First-principles data

Q: What does DFT-r2SCAN give for PdNiTe$_2$ [P$\bar{1}$]?
A: The 3d orbital population per Ni atom (occupied states) is 8.9, the occupied Ni 3d band centre relative to E$_F$ is -1.98 eV, the 4d orbital population per Pd atom (occupied states) is 9.3, the occupied Pd 4d band centre relative to E$_F$ is -3.14 eV, the 5s orbital population per Te atom (occupied states) is 1.8 and the occupied Te 5s band centre relative to E$_F$ is -11.97 eV.

Q: What does r2SCAN+U give for Tl3Mn2SnF9 [P-3m1]?
A: The 5s orbital population per Sn atom (occupied states) is 1.8, the barycentre of the filled part of the Sn 5s band referenced to the valence band edge E$_v$ is -3.81 eV, the 5p orbital population per Sn atom (occupied states) is 0.7, the barycentre of the filled part of the Sn 5p band referenced to the valence band edge E$_v$ is -5.74 eV, the 2p orbital population per F atom (occupied states) is 5.7 and the barycentre of the filled part of the F 2p band referenced to the valence band edge E$_v$ is -4.68 eV.

Task: estimate the DFT-r2SCAN result for In$_5$Ag$_3$La$_2$ [Cmc2$_1$].
Answer: 5d orbital population per La atom (occupied states) 2.2, occupied La 5d band centre relative to E$_F$ -2.20 eV, 4f orbital population per La atom (occupied states) 0.2, occupied La 4f band centre relative to E$_F$ -1.40 eV, 4d orbital population per Ag atom (occupied states) 9.7 and occupied Ag 4d band centre relative to E$_F$ -5.25 eV

Q: What does DFT-r2SCAN give for ScPd14In [P4/mmm]?
A: The 3d orbital population per Sc atom (occupied states) is 1.6, the occupied Sc 3d band centre relative to E$_F$ is -2.77 eV, the 4d orbital population per Pd atom (occupied states) is 9.3, the occupied Pd 4d band centre relative to E$_F$ is -2.52 eV, the 5s orbital population per In atom (occupied states) is 1.1 and the occupied In 5s band centre relative to E$_F$ is -6.53 eV.

Q: What does DFT-r2SCAN give for In$_2$RuLa$_5$ [Pbam]?
A: The 5s orbital population per In atom (occupied states) is 1.2, the occupied In 5s band centre relative to E$_F$ is -5.14 eV, the 5p orbital population per In atom (occupied states) is 2.2 and the occupied In 5p band centre relative to E$_F$ is -1.00 eV.

Task: estimate the DFT-r2SCAN result for C40 tantalum disilicide.
Answer: 5d orbital population per Ta atom (occupied states) 4.4, occupied Ta 5d band centre relative to E$_F$ -3.18 eV, 3p orbital population per Si atom (occupied states) 2.7 and occupied Si 3p band centre relative to E$_F$ -4.63 eV

Q: What does r2SCAN+U give for TaTi$_4$Ba$_5$O$_{15}$ [Cmmm]?
A: The 5p orbital population per Ba atom (occupied states) is 5.9, the occupied Ba 5p band centre relative to E$_F$ is -12.99 eV, the 3d orbital population per Ti atom (occupied states) is 2.0, the occupied Ti 3d band centre relative to E$_F$ is -5.25 eV, the 5d orbital population per Ta atom (occupied states) is 2.3 and the occupied Ta 5d band centre relative to E$_F$ is -6.52 eV.

Task: estimate the r2SCAN+rVV10 result for C$_7$H$_9$NO$_3$ [P2$_1$/c].
Answer: 2p orbital population per N atom (occupied states) 4.2 and barycentre of the filled part of the N 2p band referenced to the valence band edge E$_v$ -7.49 eV

Q: What does DFT-r2SCAN give for Zn$_2$Cu$_2$Pd$_7$ [C2/m]?
A: The 4d orbital population per Pd atom (occupied states) is 9.5, the occupied Pd 4d band centre relative to E$_F$ is -2.49 eV, the 3d orbital population per Cu atom (occupied states) is 9.8, the occupied Cu 3d band centre relative to E$_F$ is -2.32 eV, the 3d orbital population per Zn atom (occupied states) is 10 and the occupied Zn 3d band centre relative to E$_F$ is -7.18 eV.

Q: What does DFT-r2SCAN give for Al$_3$Au$_4$ScLa$_2$ [P$\bar{4}$m2]?
A: The 5d orbital population per La atom (occupied states) is 2.2, the occupied La 5d band centre relative to E$_F$ is -2.12 eV, the 4f orbital population per La atom (occupied states) is 0.1, the occupied La 4f band centre relative to E$_F$ is -1.89 eV, the 3d orbital population per Sc atom (occupied states) is 1.8 and the occupied Sc 3d band centre relative to E$_F$ is -2.11 eV.

Task: estimate the DFT-r2SCAN result for Ti$_4$Zr$_3$As$_4$ [Immm].
Answer: 4d orbital population per Zr atom (occupied states) 3.2, occupied Zr 4d band centre relative to E$_F$ -2.22 eV, 3d orbital population per Ti atom (occupied states) 3.0, occupied Ti 3d band centre relative to E$_F$ -1.59 eV, 4s orbital population per As atom (occupied states) 1.5 and occupied As 4s band centre relative to E$_F$ -11.94 eV

Q: What does DFT-r2SCAN give for Ni5PdZn6 [Cmmm]?
A: The 3d orbital population per Ni atom (occupied states) is 9.1, the occupied Ni 3d band centre relative to E$_F$ is -1.72 eV, the 4d orbital population per Pd atom (occupied states) is 9.6, the occupied Pd 4d band centre relative to E$_F$ is -3.62 eV, the 3d orbital population per Zn atom (occupied states) is 10 and the occupied Zn 3d band centre relative to E$_F$ is -7.44 eV.

Task: estimate the r2SCAN+U result for MnCa$_3$Sr$_4$O$_8$ [R$\bar{3}$m].
Answer: 3d orbital population per Mn atom (occupied states) 5.2, barycentre of the filled part of the Mn 3d band referenced to the valence band edge E$_v$ -2.72 eV, 2p orbital population per O atom (occupied states) 5.4 and barycentre of the filled part of the O 2p band referenced to the valence band edge E$_v$ -1.80 eV

Q: What does DFT-r2SCAN give for Ga$_2$Ni$_2$La [P4/nmm]?
A: The 5d orbital population per La atom (occupied states) is 2.2, the occupied La 5d band centre relative to E$_F$ is -2.66 eV, the 4f orbital population per La atom (occupied states) is 0.2, the occupied La 4f band centre relative to E$_F$ is -1.70 eV, the 3d orbital population per Ni atom (occupied states) is 8.9 and the occupied Ni 3d band centre relative to E$_F$ is -1.83 eV.

Q: What does DFT-r2SCAN give for Cu$_3$La$_2$Ge [Fmmm]?
A: The 4s orbital population per Ge atom (occupied states) is 1.4, the occupied Ge 4s band centre relative to E$_F$ is -8.40 eV, the 4p orbital population per Ge atom (occupied states) is 3.3 and the occupied Ge 4p band centre relative to E$_F$ is -2.14 eV.

Q: What does DFT-r2SCAN give for YMg14Nb [Amm2]?
A: The 4d orbital population per Y atom (occupied states) is 2.9, the occupied Y 4d band centre relative to E$_F$ is -1.37 eV, the 4d orbital population per Nb atom (occupied states) is 4.9 and the occupied Nb 4d band centre relative to E$_F$ is -1.33 eV.

Task: estimate the DFT-r2SCAN result for WNi9Al2 [P4/mmm].
Answer: 5d orbital population per W atom (occupied states) 5.0, occupied W 5d band centre relative to E$_F$ -4.22 eV, 3d orbital population per Ni atom (occupied states) 8.9, occupied Ni 3d band centre relative to E$_F$ -2.27 eV, 3p orbital population per Al atom (occupied states) 2.4 and occupied Al 3p band centre relative to E$_F$ -4.40 eV

Q: What does DFT-r2SCAN give for TiSc$_2$Ag$_2$S$_6$ [P$\bar{3}$1m]?
A: The 4d orbital population per Ag atom (occupied states) is 9.8, the barycentre of the filled part of the Ag 4d band referenced to the valence band edge E$_v$ is -3.43 eV, the 3d orbital population per Sc atom (occupied states) is 1.7, the 3d orbital population per Ti atom (occupied states) is 2.6, the barycentre of the filled part of the Ti 3d band referenced to the valence band edge E$_v$ is -3.06 eV and the 3p orbital population per S atom (occupied states) is 4.8.

Q: What does DFT-r2SCAN give for TaK$_2$Te$_3$O$_{12}$ [R$\bar{3}$m]?
A: The 3p orbital population per K atom (occupied states) is 6.0, the occupied K 3p band centre relative to E$_F$ is -14.59 eV, the 5d orbital population per Ta atom (occupied states) is 2.3, the occupied Ta 5d band centre relative to E$_F$ is -6.26 eV, the 5s orbital population per Te atom (occupied states) is 0.8 and the occupied Te 5s band centre relative to E$_F$ is -11.60 eV.

Task: estimate the DFT-r2SCAN result for Ag3PO4 [P-43n].
Answer: 4d orbital population per Ag atom (occupied states) 9.9, barycentre of the filled part of the Ag 4d band referenced to the valence band edge E$_v$ -2.26 eV, 3p orbital population per P atom (occupied states) 1.1, barycentre of the filled part of the P 3p band referenced to the valence band edge E$_v$ -6.41 eV, 2p orbital population per O atom (occupied states) 5.1 and barycentre of the filled part of the O 2p band referenced to the valence band edge E$_v$ -4.32 eV

Task: estimate the DFT-r2SCAN result for InCu$_4$La$_2$Ge$_3$ [P$\bar{4}$m2].
Answer: 5d orbital population per La atom (occupied states) 2.3, occupied La 5d band centre relative to E$_F$ -2.46 eV, 4f orbital population per La atom (occupied states) 0.2, occupied La 4f band centre relative to E$_F$ -1.82 eV, 3d orbital population per Cu atom (occupied states) 9.7 and occupied Cu 3d band centre relative to E$_F$ -3.31 eV

Q: What does r2SCAN+rVV10 give for NiY$_4$Te$_2$Se [P2/m]?
A: The 4d orbital population per Y atom (occupied states) is 2.1, the occupied Y 4d band centre relative to E$_F$ is -2.64 eV, the 3d orbital population per Ni atom (occupied states) is 8.8, the occupied Ni 3d band centre relative to E$_F$ is -1.95 eV, the 5s orbital population per Te atom (occupied states) is 1.6 and the occupied Te 5s band centre relative to E$_F$ is -12.19 eV.

Q: What does DFT-r2SCAN give for Fe$_3$ZrGe$_2$ [P6$_3$/mmc]?
A: The 4p orbital population per Ge atom (occupied states) is 3.2 and the occupied Ge 4p band centre relative to E$_F$ is -3.86 eV.

Task: estimate the DFT-r2SCAN result for OsGaO$_4$ [I4$_1$md].
Answer: 4s orbital population per Ga atom (occupied states) 0.5, occupied Ga 4s band centre relative to E$_F$ -7.56 eV, 4p orbital population per Ga atom (occupied states) 0.7, occupied Ga 4p band centre relative to E$_F$ -5.78 eV, 5d orbital population per Os atom (occupied states) 5.3 and occupied Os 5d band centre relative to E$_F$ -4.79 eV